Simulation summary

With DFT (r2SCAN), we obtain for the (211) surface of Zr2Ru3OsSi2 in Pn-3m (remark: may be polar) a surface energy σ of 2.57 J/m^2.